Simulation summary

Compound & System & Theory & Remark & Result \\
\hline
Ge(110) covered with hydrogen except at the reacting site & band of the Si-H stretch of SiH bonded to Ge (mixed with the Ge-H stretch of GeH bonded to three Ge; one mode per cell) at the reacting site after the step SiH3* → SiH* + H2(g) (at two bonded surface atoms (Ge-SiH3 and Ge-H)), 1.4 nm² supercell & r2SCAN+rVV10 & the product may have lower forms & mean length of the stretching bonds 1.513 Å; Cartesian force constant between the bond's two atoms (along the bond) 14.8 eV/Å²; share of the named motion in the band 73 % \\
hydroxylated α-cristobalite SiO2(101) (single silanols, 4.9 OH/nm²) & band of the O-H stretch of OH bonded to Si (one mode per cell) at the reacting site after the step O-HfCl3* + N2H4 → O-HfCl2(NHNH2)* + HCl (earlier: HfCl4 binds at O-H and loses Cl as HCl), 1.6 nm² supercell & r2SCAN+rVV10 & the product may have lower forms & mean length of the stretching bonds 0.961 Å; Cartesian force constant between the bond's two atoms (along the bond) 50.1 eV/Å² \\
bare Si(100), with buckled dimers (p(2×2)) & band of the Hf-N stretch of N bonded to two C and Hf (mixed with the rock of CH3 bonded to C; skeletal bend at N bonded to two C and Hf; 2 modes per cell) at the reacting site after the step Hf(NEtMe)4 → Hf(NEtMe)3* + NEtMe*, 1.2 nm² cell & PBEsol & the product may have lower forms & mean length of the stretching bonds 2.002 Å \\
hydroxylated α-Al2O3(0001), with 15.3 bridging OH per nm² & band of the Mo-O stretch of O bonded to Al and Mo (mixed with the bend of OH bonded to two Al; one mode per cell) at the reacting site after the step O-H* + MoCl5 → O-MoCl4* + HCl, 1.4 nm² cell & rev-vdW-DF2 & the product may have lower forms & mean length of the stretching bonds 1.720 Å \\
β-Si3N4(0001) with 6.0 NH2 and 6.0 NH per nm² & band of the N-H stretch of hydrogen-bonded NH2 bonded to two Si (the lower in wavenumber of 2 such; one mode per cell) at the reacting site before the step N-MoCl4* + NH3 → N-MoCl3(NH2)* + HCl (earlier: MoCl5 binds at N-H and loses Cl as HCl; one surface proton had also moved), 1.5 nm² cell & PBEsol & - & mean length of the stretching bonds 1.082 Å \\